one helium atom on suspended defect-free monolayer 1H-MoTe2
functional: r2SCAN+rVV10
zero-point correction to the energy relative to the free gas (at the transition state for passing through): 0.075 eV